Calculated properties

According to DFT (LDA), WSi [No. 129] (compare: mixture) has a LDA equilibrium volume of 13.67 Å^3/atom and a LDA-calculated formation enthalpy ΔHf at 0 K of -0.333 eV per atom.
At the DFT (LDA) level, PtAg6 [No. 166] (compare: mixture) shows a LDA equilibrium volume of 15.85 Å^3/atom and a LDA-calculated formation enthalpy ΔHf at 0 K of 0.041 eV per atom.
At the DFT (LDA) level, Nb2Co3Si [P63/mmc] (compare: elements) shows a LDA equilibrium volume of 12.13 Å^3/atom, a LDA-calculated formation enthalpy ΔHf at 0 K of -0.557 eV per atom and a largest atomic magnetic moment in the local density approximation of 0.00 μ_B.
At the DFT (LDA) level, YNi2Ge3 [No. 139] (compare: mixture) shows a LDA equilibrium volume of 15.62 Å^3/atom and a LDA-calculated formation enthalpy ΔHf at 0 K of -0.667 eV per atom.